Simulation summary

## clean Si(001)-(2×1) surface, reaction Ge2H6(g) → Ge2H5* + H* (dissociative adsorption; Ge2H5 goes to the Ge atom and H to the Si atom) at neighbouring atoms of two dimers in one row (bare Si and bare Ge), periodic surface cell, 2.36 nm²
r2SCAN+rVV10 results
new Ge-Ge bond length in the product: 2.43 Å
d(H-Si) of the new bond, product: 1.50 Å

## clean Ge(001)-(2×1) surface, reaction Ge2H6(g) → GeH3* + GeH3* (dissociative adsorption; the two halves go to facing atoms of two dimer rows) at whichever two nearby dimer atoms give the lowest path (bare Ge and bare Ge), periodic surface cell, 2.56 nm²
r2SCAN+rVV10 results
length after reaction of the shorter of the two Ge-Ge bonds formed: 2.43 Å
larger of the two new Ge–Ge bond distances in the product structure: 2.43 Å